Computed values

amorphous HfO2 with 6.7 OH per nm², reaction [C4H9S]* + HfCp2Me2 → Me* + [C4H9S]Hf(C5H5)2Me (HfCp2Me2 = bis(cyclopentadienyl)dimethylhafnium) at a full inhibitor layer of butanethiol (bound by BuSH + OH* → C4H9S* + H2O; 3.3 per nm²), 1.19 nm² cell; ωB97M-V//r²SCAN+rVV10 (remark: not checked against measurements; one patch of a glass that a learned potential made); energy of the adsorbed products relative to the separated reactants: 0.04 eV
BCl/Co(0001); rev-vdW-DF2 (remark: this method missed its lab check); formation energy taking BH<sub>3</sub>(g), HCl(g) and H<sub>2</sub>(g) as reference states: -2.18 eV
Ru(0001) (clean surface), reaction Ru(EtCp)(NC4H4) → C11H12NRu* + H* (by C-H scission; Ru(EtCp)(NC4H4) = (ethylcyclopentadienyl)(pyrrolyl)ruthenium) at a full inhibitor layer of butanethiol (bound by BuSH → C4H9S* + ½ H2; 5.7 per nm²), cell footprint 1.57 nm²; r²SCAN+rVV10 (remark: not checked against measurements; from a constrained structure, not a true saddle; the inhibitors move aside, over an unknown barrier); transition-state energy referenced to the reactants at infinite separation: 4.82 eV; energy barrier with respect to the adsorbed state: 5.33 eV; inhibitor-induced shift in transition-state energy (inhibited minus uninhibited surface, each at its best site): 8.27 eV
unpassivated clean AlAs(110) surface, reaction Sb (adatom) + As (top layer) → Sb (top layer) + As (adatom) (an adatom's exchange into the top layer), cell cross-section 1.36 nm² parallel to the surface; transition-state theory on RPBE//r²SCAN+rVV10 (remark: not checked against measurements; a lower path may exist); decadic logarithm of the kinetic constant for passing over the barrier, k in s⁻¹, at 400 °C: 2.4; decadic logarithm of the kinetic constant for passing over the barrier, k in s⁻¹, at 550 °C: 4.2; decadic logarithm of the kinetic constant for passing over the barrier, k in s⁻¹, at 700 °C: 5.5
ScRh<sub>3</sub> (Pm-3m); TASK (remark: not checked against measurements); Fermi surface area (both spin channels included): 38.6 Å⁻²; average Fermi velocity: 5.88 ×10⁵ m/s; DOS at E<sub>F</sub>: 0.787 states/(eV atom)
the reaction Me-amd* + H2O* → HMe-amd* + OH* on Cu(111), HMe-amd: N,N'-dimethylacetamidine, Me-amd: N,N'-dimethylacetamidinate; harmonic transition-state theory on rev-vdW-DF2 (remark: this method missed its lab check on barriers); base-10 logarithm of the per-site forward rate constant in s⁻¹ at 200 °C and unit coverages: 10.2; base-10 logarithm of the per-site forward rate constant in s⁻¹ at 300 °C and unit coverages: 10.2; base-10 logarithm of the per-site forward rate constant in s⁻¹ at 400 °C and unit coverages: 10.2; log10 of the site-normalized backward rate constant in s⁻¹ at unit coverages, 300 °C: 11.6
reaction WOCl<sub>4</sub>(C<sub>2</sub>H<sub>4</sub>)(g) → WCl<sub>4</sub>(C<sub>2</sub>H<sub>4</sub>)(g) + O(g); ωB97M-V//ωB97X-D3(BJ) (remark: not checked against measurements; a ground state's spin is unsure); bond dissociation energy (BDE) at 0 K: 5.69 eV
gaseous Sb(NH2)3; PBE0-D3(BJ); d_Sb-N (central atom-ligand bond): 2.023 Å; IAO charge on the central Sb: 1.15 e; Bader charge of the central Sb atom: 1.61 e
gas-phase dissociative ionization e⁻ + MoCpH(CO)2 → MoH(CO)2 + Cp⁺ + 2 e⁻; PBE0-D3(BJ)//ωB97X-D3(BJ) (remark: not checked against measurements; a ground state's spin is unsure); thermochemical threshold at 0 K: 12.48 eV
transition state of the gas-phase reaction HfCp2Cl2 + B(OH)(OSiH3)2 → Hf(OB(OSiH3)2)Cp2Cl + HCl, singlet path; second reactant: a molecular model of boron's hydroxyl; surface modeled: silica; ωB97X-D3(BJ); Hf···Cl separation in the bond undergoing cleavage: 3.33 Å; Mayer bond index of the breaking Hf···Cl bond: 0.38; H···O separation in the bond undergoing cleavage: 1.15 Å; Mayer bond index of the breaking H···O bond: 0.46; distance between the Hf and O atoms of the bond being made: 2.15 Å; Hf–O Mayer bond order (forming bond): 0.52
gaseous TiF(OH)2, name: fluorodihydroxotitanium; B2GP-PLYP-D3(BJ)//ωB97X-D3(BJ) (remark: not checked against measurements); vertical IP: 8.17 eV; adiabatic ionisation energy: 7.89 eV; vertical electron affinity EA_v: 0.17 eV; EA_ad: 0.34 eV; anion vertical electron detachment energy (VEDE): 0.90 eV
B4C (Cm), interstitial Si; r²SCAN with HSE06 band edges (remark: a lower state may be missing; the guest may have taken a host atom's site; an unsure finite-size correction; the host's gap may be too narrow); (+2/0) charge transition level above the VBM: 0.94 eV; (+2/0) charge transition level below the CBM: 2.85 eV
GaN, nearest-neighbor Si<sub>Ga</sub>–V<sub>N</sub> pair, net magnetization 1 μB (q = +1), 0 μB (q = 0); r2SCAN meta-GGA (remark: the pair isn't bound at some charges; this method missed its lab check); (+1/0) charge transition level above the VBM: 2.25 eV; (+1/0) charge transition level below the CBM: 0.11 eV
gaseous C2F5CN, name: pentafluoropropionitrile; ωB97M-V//ωB97X-D3(BJ) (remark: unsure, as CCSD(T) disagrees); vertical IP: 13.68 eV
R-type MoSe<sub>2</sub> homobilayer switching from AbA BcB to AbA CaC stacking by interlayer sliding, under 4 GPa of vertical compressive stress, atomic planes lettered upward, capitals mark anions; rev-vdW-DF2 (remark: the same calculation in r2SCAN+rVV10 missed its lab check; sensitive to the choice of valence shells); domain wall width w<sub>shear</sub> (FK model): 2.35 nm
I⁺ fragment ion production via e⁻ + ZrOI<sub>2</sub> → ZrOI + I⁺ + 2e⁻ in the gas phase; ωB97M-V//ωB97X-D3(BJ) (remark: not checked against measurements; includes a large, rough spin-orbit shift); thermochemical threshold at 0 K: 13.91 eV
β-Si<sub>3</sub>N<sub>4</sub>, Cr<sub>Si</sub>, charge -1, spin 3/2, about Cs symmetry, nucleus: Cr with 4 N at 1.89 to 1.91 Å, part of the defect and with the most spin; HSE06 hybrid DFT; Voronoi spin population of the atom: 2.719 electrons; N<sub>s</sub>↑ − N<sub>s</sub>↓ in the atom's PAW sphere: 0.022 electrons; atomic p spin population ρ<sub>p</sub> (PAW sphere): 0.038 electrons; N<sub>d</sub>↑ − N<sub>d</sub>↓ in the atom's PAW sphere: 2.645 electrons
polar orthorhombic (Pca21) ZrO<sub>2</sub> with Ta on 3.12% of the cation sites and N on 1.56% of the anion sites, 0 GPa, one Zr<sub>31</sub>TaO<sub>63</sub>N quasirandom supercell, spatially uniform +P to −P switching, tetragonal pathway; r2SCAN meta-GGA (remark: not checked against measurements); switching barrier E<sub>b</sub>: 41.2 meV per formula unit; energy of the polarization-reversed state with respect to the starting state, for a fixed dopant arrangement: 0.4 meV per formula unit; spontaneous polarization P<sub>s</sub> (half the switched charge along c): 51.5 μC/cm2
Ir (Fm-3m), interstitial F, most stable site, F next to 4 Ir; r2SCAN meta-GGA (remark: rough, from a coarse k-mesh); trace of the relaxation volume tensor: 14.6 Å^3
NbAs (I4<sub>1</sub>md), freestanding nanowire (growth direction [100], diameter 1.25 nm), 24-atom Nb<sub>12</sub>As<sub>12</sub> repeat unit, axial transport at 300 K; PBEsol on rescaled r²SCAN geometries (remark: not checked against measurements; partly reconstructed from the ideal cut; functionals differ widely on its moments; its moments gain little, and may vanish with more k-points); ballistic conductance G<sub>b</sub>: 3.91 G₀; specific ballistic conductance G<sub>b</sub>/A: 0.251 ×10¹⁵ S/m²; per-area ballistic conductance ratio (G/A)/(G/A)_bulk: 4.62; conductivity ratio σ/σ<sub>bulk</sub> assuming equal, constant relaxation times: 1.65
amorphous mixed oxide of indium, gallium and zinc in the atomic proportions 4:2:3, O atom (neighbours Ga at 1.81 Å (which has 4 O), Ga at 1.87 Å (4 O), Ga at 1.91 Å (4 O); 2.42 Å from the defect) at an O vacancy (charge +2; the missing O was bonded to 2 In and 2 Ga; nearest metals Ga at 2.3 Å, In at 2.3 Å, Ga at 2.6 Å, In at 2.6 Å and In at 3.4 Å), broadening of 1 eV, energy axis shifted so the ZnO peak matches experiment; r²SCAN with a full core hole (remark: such values missed their lab check; a learned potential made the glass); oxygen K-edge XAS onset (0.25 Mb cross-section threshold): 533.19 eV; intensity-weighted mean energy of the O K-edge absorption (528–548 eV): 538.86 eV; O K-edge NEXAFS peak position (1st of 3): 536.0 eV; O K-edge XAS peak position (peak 2 of 3): 538.1 eV; energy of the 3rd of 3 peaks in the O K-edge XAS spectrum: 547.0 eV
bare Pt(111), surface Pt atom (bonded to 9 Pt, and to Ru of the adsorbate; level with the adsorbate-free surface's top heavy atom) beside the adsorbed product of the step Ru(dmbd)(CO)3 → Ru(dmbd)(CO)2* + CO* (dmbd = 2,3-dimethylbutadiene), coverage 0.94 per nm²; r²SCAN ΔSCF on r²SCAN+rVV10 geometries (remark: its lab check passed, but had no case like this; the program warned about the relaxation's electronic state; the product may have lower forms); Fermi-referenced Pt 4f7/2 XPS binding energy calibrated to a single measured peak: 71.15 eV; Pt 4f7/2 core-level shift with respect to the substrate line: 0.09 eV; Pt 4f7/2 CLS in the initial-state approximation, relative to the substrate peak: -0.08 eV; ΔBE_final(Pt 4f7/2) vs. substrate peak: 0.17 eV
gas-phase fragmentation of precursor ion [SeH(NH<sub>2</sub>)]⁻ (a loose complex) to product ion [SeH]⁻ by neutral loss of NH<sub>2</sub>; ωB97M-V//ωB97X-D3(BJ) (remark: not checked against measurements); D(0 K): 0.38 eV
clean Ru(0001) vs. methylated amorphous SiO<sub>2</sub> as a proxy for SiOCH, with Si-CH<sub>3</sub> and OH densities of 2.8 and 1.4 nm⁻², initial uptake of bis(ethylcyclopentadienyl)ruthenium after the inhibitor trimethoxy(propyl)silane (100 Pa; a layer with a one-molecule gap in each cell wherever it stays), 10 Pa precursor partial pressure; transition-state theory on rev-vdW-DF2//r²SCAN+rVV10 (no better than guessing on published processes) (remark: this method missed its lab check on sticking probabilities; first steps on ideal surfaces, not a film's selectivity; one patch of a glass that a learned potential made; the limits are for a further step that takes 1 s or no time; the slab may have a lower form; this approach missed its lab check on selectivity; uptake on SiOCH may be too high); lower limit of log10 of the uptake-rate ratio Ru(0001)/SiOCH at 150 °C: 19.1; upper estimate of log10 of the uptake rate on Ru(0001) relative to SiOCH at 150 °C: 22.0